Simulation summary

We ran r²SCAN on orthorhombic SrCaTa2O6 in Imm2 ((001) plane strained biaxially by -3.6%, remaining dimensions unchanged) and found that its computed electronic band gap is 0.00 eV.